DFT results

We ran r2SCAN meta-GGA on F6KLaPb (space group P3) and found that its mean electron mass is 1.65 m_e.
When FeNbP (space group F-43m) is calculated with revTPSS, the mean electron mass is 0.28 m_e.